K2TiS3 (C2/c) by r²SCAN+rVV10 => cell volume per atom 25.9 Å³ per atom